Computed values

We ran binary-encounter-Bethe (BEB) theory on Hartree-Fock orbitals with an ωB97M-V threshold on gaseous SnF3(OH) (name: trifluoro(hydroxo)tin) (remark: not checked against measurements) and found that its peak total electron-impact ionization cross section is 7.07 Å² and its electron energy at the peak of the ionization cross section is 111 eV. When gaseous AlH2(NHtBu) (name: (tert-butylamido)dihydridoaluminium) is calculated with binary-encounter-Bethe (BEB) theory on Hartree-Fock orbitals with an ωB97M-V threshold (remark: not checked against measurements), the peak total electron-impact ionization cross section is 16.5 Å² and the electron energy at the peak of the ionization cross section is 72 eV. When gaseous SiH(NEt2) (name: (diethylamido)hydridosilicon) is calculated with binary-encounter-Bethe (BEB) theory on Hartree-Fock orbitals with an ωB97M-V threshold (remark: not checked against measurements), the peak total electron-impact ionization cross section is 16.5 Å² and the electron energy at the peak of the ionization cross section is 70 eV. We ran binary-encounter-Bethe (BEB) theory on Hartree-Fock orbitals with an ωB97M-V threshold on gaseous GeF4(thf) (name: tetrafluoro(tetrahydrofuran)germanium) (remark: not checked against measurements) and found that its peak total electron-impact ionization cross section is 16.0 Å² and its electron energy at the peak of the ionization cross section is 99 eV. When gaseous InCl2(OEt) (name: dichloro(ethoxo)indium) is calculated with binary-encounter-Bethe (BEB) theory on Hartree-Fock orbitals with an ωB97M-V threshold (remark: not checked against measurements), the peak total electron-impact ionization cross section is 16.3 Å² and the electron energy at the peak of the ionization cross section is 79 eV. When gaseous TaF(NH2) (name: amidofluorotantalum) is calculated with binary-encounter-Bethe (BEB) theory on Hartree-Fock orbitals with an ωB97M-V threshold (remark: not checked against measurements; Hartree-Fock's electronic state may differ from DFT's; a ground state's spin is unsure), the peak total electron-impact ionization cross section is 8.53 Å² and the electron energy at the peak of the ionization cross section is 75 eV. We ran binary-encounter-Bethe (BEB) theory on Hartree-Fock orbitals with an ωB97M-V threshold on gaseous Sb(CF3)2 (name: bis(trifluoromethyl)antimony) (remark: not checked against measurements) and found that its peak total electron-impact ionization cross section is 11.6 Å² and its electron energy at the peak of the ionization cross section is 106 eV. When gaseous AsH2(NEt2) (name: (diethylamino)arsine) is calculated with binary-encounter-Bethe (BEB) theory on Hartree-Fock orbitals with an ωB97M-V threshold (remark: not checked against measurements), the peak total electron-impact ionization cross section is 17.5 Å² and the electron energy at the peak of the ionization cross section is 72 eV.